Computed values

Calculations on nitrogen on the oxygen site near the interface of a-Al<sub>2</sub>O<sub>3</sub> on a-InGaZn<sub>4</sub>O<sub>7</sub> (d = 0.3 Å from interface 1 into a-Al<sub>2</sub>O<sub>3</sub>, first shell 1 Al / 1 Ga / 2 Zn) with HSE06 (remark: one site in one model; not converged with the cell's size; this method missed its lab check) yield an ε(+1/-1) − E<sub>VBM</sub>, a-InGaZn<sub>4</sub>O<sub>7</sub> of 1.25 eV, a (+1/-1) charge transition level below the CBM of amorphous InGaZn<sub>4</sub>O<sub>7</sub> of 1.22 eV, an ε(+1/-1) − E<sub>VBM</sub>, a-Al<sub>2</sub>O<sub>3</sub> of 1.12 eV and a (+1/-1) charge transition level below the CBM of amorphous Al<sub>2</sub>O<sub>3</sub> of 4.32 eV.
With HSE06, we obtain for O interstitial near the amorphous HfO<sub>2</sub>/amorphous InGaZn<sub>4</sub>O<sub>7</sub> interface (0.1 Å from interface 2 in a-HfO<sub>2</sub>, bonded to 1 O for q = +2 and to 2 Hf + 1 In for q = -2) (remark: one site in one model; this method missed its lab check) an ε(+1/0) − E<sub>VBM</sub>, a-InGaZn<sub>4</sub>O<sub>7</sub> of 1.72 eV, a (+1/0) charge transition level below the CBM of amorphous InGaZn<sub>4</sub>O<sub>7</sub> of 0.75 eV, an ε(+1/0) − E<sub>VBM</sub>, a-HfO<sub>2</sub> of 1.73 eV and a (+1/0) charge transition level below the CBM of amorphous HfO<sub>2</sub> of 3.82 eV.